compound & space group & theory & CBM effective mass [m_0] \\
\hline
Ca3AlGaAs4 & C2, No. 5 & DFT (PBEsol) & 0.38 \\